DFT results

Task: estimate the DFT-r2SCAN result for orthorhombic KCsTeBr4 [Pmmm].
Answer: ΔHf -1.3 eV per atom

Task: estimate the DFT-r2SCAN result for rhombohedral U2ON [R-3m].
Answer: theoretical density 14.37 g/cm3, energy above the convex hull of competing phases 67 meV atom⁻¹ and E_coh 6.71 eV per atom

Q: What does DFT-PBE give for tetragonal UOS [P4/nmm]?
A: The theoretical density is 9.79 g/cm3, the energy above the convex hull of competing phases is -38 meV atom⁻¹, the E_coh is 6.52 eV per atom and the density of states at the Fermi level is 2.58 per eV per atom.
When it is measured, the density is 9.644 g/cm³ (tetragonal).

Task: estimate the r2SCAN+U result for V2O3F [P21].
Answer: maximum on-site magnetic moment 1.32 μ_B, spontaneous magnetization 0.56 T, abs(P(EF)) 100 % and energy of the lowest non-ferromagnetic order relative to the ferromagnetic state 17 meV per magnetic atom

Task: estimate the DFT-r2SCAN result for monoclinic AgAsO2 [C2].
Answer: theoretical density 5.34 g/cm3

Q: What does DFT-HSE06 give for trigonal Mg2NaPCl2 [P-3m1]?
A: The calculated minimum direct energy gap is 3.50 eV.

Q: What does DFT-HSE06 give for 2H-TaLiSe2 [P63/mmc]?
A: The calculated minimum direct energy gap is 1.80 eV.

Q: What does the Bethe-Salpeter equation (on r2SCAN's bands) give for LuBr3 [R-3] (gap: HSE06)?
A: The BSE binding energy of the lowest singlet exciton is 1.265 eV, the energy of the first bright exciton relative to the lowest singlet exciton is 216 meV, the total oscillator strength f_tot of the first bright exciton is 0.25 per nm³, the oscillator strength of the first bright exciton along its strongest polarization direction is 0.4 per nm³ and the singlet–triplet energy gap ΔEST is 74.2 meV.

Q: What does r2SCAN+rVV10 give for tetragonal HgTl4Te3 [I4/mcm]?
A: The theoretical density is 9.54 g/cm3, the E_coh is 2.48 eV per atom and the density of states at the Fermi level is 0.246 per eV per atom.

Q: What does DFT-HSE06 give for SrSn(PO4)2 [C2/c]?
A: The calculated minimum direct energy gap is 6.08 eV, the calculated band gap including spin-orbit coupling is 5.86 eV, the theoretical density is 4.06 g/cm3 and the energy above the convex hull of competing phases is -11 meV atom⁻¹.
Experiment gives it a density of 4.146 g/cm³ (single crystal, 298 K, X-ray density, single-crystal X-ray diffraction). Experiment gives SrSn(PO4)2 (phase not stated) an optical gap of 3.76 eV (UV absorption edge, UV-Vis absorption).

Q: What does DFT-PBEsol give for orthorhombic CaPtC2N2 [Cmcm]?
A: The theoretical density is 4.74 g/cm3 and the density of states at the Fermi level is 0.07 per eV per atom.

Task: estimate the DFT-r2SCAN result for tetragonal FeLiTeBr [P4/nmm].
Answer: maximum on-site magnetic moment 3.15 μ_B and spontaneous magnetization 0.00 T